Computed values

Task: estimate the r²SCAN result for m-Ni$_{4}$B$_{3}$ (slab: large) (remark: +0.32 eV and −0.03 eV on other faces).
Answer: difference in adsorption energies (N minus O) at the r²SCAN level -0.16 eV